According to r2SCAN+rVV10 with HSE06 band edges, a N substitutional on Se in Ba$_{2}$SiSe$_{4}$ in P2$_{1}$/m (site 4f at 0.01 0.51 0.28) (remark: further charges may be stable) has a transition level above valence band (0/-1) of 0.90 eV and a transition level below conduction band (0/-1) of 2.35 eV.
According to DD-RSH-CAM, a Mg substitutional on Ga in CuAu-ordered GaAlAs$_{2}$ in P-4m2 has a transition level above valence band (0/-1) of 0.04 eV and a transition level below conduction band (0/-1) of 1.97 eV.
At the DD-RSH-CAM level, a Nb substitutional on W in Sc$_{6}$WO$_{12}$ in R-3 (remark: further charges may be stable) shows a transition level above valence band (+1/-1) of 1.66 eV and a transition level below conduction band (+1/-1) of 4.00 eV.
According to hybrid DFT (HSE06), a Ge substitutional on Sb in KSb in P2$_{1}$/c (site 4e at 0.32 0.6 0.29) has a transition level above valence band (+1/0) of 0.29 eV, a transition level below conduction band (+1/0) of 0.94 eV, a transition level above valence band (0/-1) of 0.88 eV and a transition level below conduction band (0/-1) of 0.35 eV.
At the hybrid DFT (HSE06) level, a Ca vacancy in spurrite (Ca$_{5}$Si$_{2}$O$_{8}$(CO$_{3}$)) (site 4e at 0.33 0.01 0.13) (remark: further charges may be stable) shows a transition level above valence band (-1/-2) of 0.92 eV and a transition level below conduction band (-1/-2) of 5.47 eV.
At the r2SCAN with HSE06 band edges level, Al on Si's site in Os2Si3 in Pbcn (site 8d at 0.18 0.06 0.59) shows a transition level above valence band (0/-1) of 0.00 eV and a transition level below conduction band (0/-1) of 1.42 eV.
According to r2SCAN+rVV10 with HSE06 band edges, N on S's site in WMoS4 in Amm2 (site 4e at 0.5 0.12 0.83) has a transition level above valence band (0/-1) of 0.10 eV and a transition level below conduction band (0/-1) of 1.43 eV.
According to hybrid DFT (HSE06), a N substitutional on O in BiSnSbO$_{6}$ in P-31c (remark: further charges may be stable) has a transition level above valence band (+3/0) of 0.20 eV, a transition level below conduction band (+3/0) of 3.24 eV, a transition level above valence band (0/-1) of 1.18 eV and a transition level below conduction band (0/-1) of 2.26 eV.
According to hybrid DFT (HSE06), O vacancy in La2SiO5 in P21/c (site 4e at 0.11 0.13 0.95) has a transition level above valence band (+2/+1) of 3.70 eV, a transition level below conduction band (+2/+1) of 2.53 eV, a transition level above valence band (+1/0) of 4.86 eV, a transition level below conduction band (+1/0) of 1.38 eV, a transition level above valence band (0/-1) of 5.72 eV and a transition level below conduction band (0/-1) of 0.52 eV.
According to hybrid DFT (HSE06), Ce on Li's site in Li8N2Se in I41md (site 4a at 0 0 0.42) has a transition level above valence band (+3/+2) of 1.12 eV, a transition level below conduction band (+3/+2) of 1.88 eV, a transition level above valence band (+2/0) of 2.81 eV, a transition level below conduction band (+2/0) of 0.19 eV, a transition level above valence band (0/-2) of 2.99 eV and a transition level below conduction band (0/-2) of 0.01 eV.
At the r2SCAN with HSE06 band edges level, a N vacancy in Ca$_{2}$NF in Fd-3m shows a transition level above valence band (+3/+2) of 0.16 eV, a transition level below conduction band (+3/+2) of 2.84 eV, a transition level above valence band (+2/+1) of 1.41 eV and a transition level below conduction band (+2/+1) of 1.59 eV.
According to hybrid DFT (HSE06), N vacancy in Sr3GaN3 in P63/m (remark: further charges may be stable) has a transition level above valence band (+2/+1) of 0.47 eV, a transition level below conduction band (+2/+1) of 0.95 eV, a transition level above valence band (+1/0) of 1.41 eV and a transition level below conduction band (+1/0) of 0.02 eV.
According to hybrid DFT (HSE06), Nb on W's site in Fr2ZrW3O12 in C2 (site 2b at 0 0.48 0.5) has a transition level above valence band (+3/+2) of 0.90 eV and a transition level below conduction band (+3/+2) of 3.49 eV.
According to DFT (r2SCAN), a B substitutional on Si paired with a Mg substitutional on Si in low quartz (SiO$_{2}$) (remark: B_Si–Mg_Si(-3) may not be converged) has a transition level above valence band (-2/-3) of 4.49 eV.
According to DD-RSH-CAM, Li on Zn's site in Zn4SeS3 in P-43m (remark: further charges may be stable) has a transition level above valence band (+1/-1) of 0.55 eV and a transition level below conduction band (+1/-1) of 3.16 eV.
At the DFT (r2SCAN) level, an Y substitutional on Al paired with a Zr substitutional on Al in wurtzite AlN shows a transition level above valence band (+1/0) of 3.79 eV and a transition level above valence band (0/-1) of 4.33 eV.
At the hybrid DFT (HSE06) level, a Sc substitutional on Hf paired with a Sc substitutional on Hf in monoclinic HfO$_{2}$ in P2$_{1}$/c shows a transition level above valence band (0/-2) of 1.25 eV and a transition level below conduction band (0/-2) of 4.43 eV.
At the r2SCAN+rVV10 with HSE06 band edges level, a N substitutional on S in Sr$_{2}$SnS$_{4}$ in Ama2 (site 4b at 0.25 0.07 0.81) shows a transition level above valence band (0/-1) of 1.48 eV and a transition level below conduction band (0/-1) of 2.13 eV.
According to hybrid DFT (HSE06), Cu vacancy in Sr9Cu2Zn4O14 in C2/m has a transition level above valence band (+1/0) of 0.94 eV, a transition level below conduction band (+1/0) of 2.69 eV, a transition level above valence band (0/-1) of 0.97 eV and a transition level below conduction band (0/-1) of 2.66 eV.
At the DFT (r2SCAN) level, an As substitutional on Si paired with a Ge vacancy in zinc-blende SiGe (an ordered alloy) (remark: As_Si–v_Ge(-2) can rearrange into a lower defect; As_Si–v_Ge(-3) can rearrange into a lower defect; at or just beyond a band edge in HSE06) shows a transition level above valence band (-2/-3) of 1.00 eV.
According to r2SCAN+rVV10 with HSE06 band edges, Te vacancy in Al2SiTe in I-42d has a transition level above valence band (+2/+1) of 0.59 eV, a transition level below conduction band (+2/+1) of 0.99 eV, a transition level above valence band (+1/0) of 0.60 eV and a transition level below conduction band (+1/0) of 0.98 eV.
According to hybrid DFT (HSE06), an O vacancy in Ba$_{3}$Sr$_{4}$O$_{7}$ in Immm (site 4j at 0.5 0 0.07) (remark: further charges may be stable) has a transition level above valence band (+2/+1) of 2.27 eV, a transition level below conduction band (+2/+1) of 1.59 eV, a transition level above valence band (+1/0) of 3.69 eV and a transition level below conduction band (+1/0) of 0.16 eV.
At the hybrid DFT (HSE06) level, Mg on Nd's site in Nd(IO3)3 in P21/c (remark: 4f levels left out) shows a transition level above valence band (+2/+1) of 1.03 eV, a transition level below conduction band (+2/+1) of 3.88 eV, a transition level above valence band (+1/-1) of 1.16 eV and a transition level below conduction band (+1/-1) of 3.74 eV.
At the DD-RSH-CAM level, a Zn vacancy in BeZnSi$_{2}$P$_{4}$ in I-4 shows a transition level above valence band (+2/-1) of 0.48 eV, a transition level below conduction band (+2/-1) of 1.53 eV, a transition level above valence band (-1/-2) of 1.03 eV and a transition level below conduction band (-1/-2) of 0.98 eV.